SnSi3Ge4 (space group R3m), -2.25% biaxial strain in the (0001) plane | GFN1-xTB (tight binding) | density of states N(E) averaged over approximately EF ± 0.2 eV 0.093 states/eV per atom | E_strained − E_unstrained 10.98 meV per atom | ⟨σ∥⟩ (tension positive) -3.148 GPa
ZnPb2S2Se (space group I-4m2), at the lattice parameters of Cd2ZnS2Se | DFT-PBEsol | density of states N(E) averaged over approximately EF ± 0.2 eV 0.158 states/eV per atom
FeZnO2 (space group P4/mmm) | DFT-PBEsol | density of states N(E) averaged over approximately EF ± 0.2 eV 0.464 states/eV per atom | mean carrier speed at the Fermi energy 3.999 10⁵ m/s | spin polarisation near the Fermi level -56.16 % | maximum local spin moment 2.449 μB
SnSeTe (space group P3m1), at the lattice parameters of PtSeTe | DFT (LDA) | density of states N(E) averaged over approximately EF ± 0.2 eV 0.366 states/eV per atom
YTiO3 (space group P3m1), pressurized to 10 GPa | DFT (r2SCAN) | density of states N(E) averaged over approximately EF ± 0.2 eV 0.326 states/eV per atom | spin polarisation near the Fermi level 100 % | maximum local spin moment 0.912 μB; vs expt.: YTiO3 (Pnma) at ambient pressure: ordered moment 0.77 μB (powder, for Ti, low temperature, neutron diffraction)
InAg2 (space group R-3m) | DFT (r2SCAN) | density of states N(E) averaged over approximately EF ± 0.2 eV 0.296 states/eV per atom | mean carrier speed at the Fermi energy 12.14 10⁵ m/s
Si5C4Ge (space group Cm), sheared by +6.75% between the [100] and [010] axes | DFT-PBEsol | density of states N(E) averaged over approximately EF ± 0.2 eV 0.109 states/eV per atom
Co2MoW (space group Cmmm), at the lattice parameters of TaMoCo2 | DFT (LDA) | density of states N(E) averaged over approximately EF ± 0.2 eV 0.723 states/eV per atom | mean carrier speed at the Fermi energy 4.232 10⁵ m/s | maximum local spin moment 0.000 μB
AuCu3-type In3Sc (space group Pm-3m) | DFT (LDA) | density of states N(E) averaged over approximately EF ± 0.2 eV 0.485 states/eV per atom | mean carrier speed at the Fermi energy 5.811 10⁵ m/s
SnAuAg2 (space group P3m1), at the lattice parameters of Ag2CuSn | DFT (LDA) (remark: doubtful) | density of states N(E) averaged over approximately EF ± 0.2 eV 0.297 states/eV per atom
AlRh2Ti (space group P4/mmm) | DFT (LDA) | density of states N(E) averaged over approximately EF ± 0.2 eV 0.805 states/eV per atom | mean carrier speed at the Fermi energy 3.060 10⁵ m/s
SnCu2Ag (space group F-43m) | DFT-PBE | density of states N(E) averaged over approximately EF ± 0.2 eV 0.227 states/eV per atom | mean carrier speed at the Fermi energy 11.63 10⁵ m/s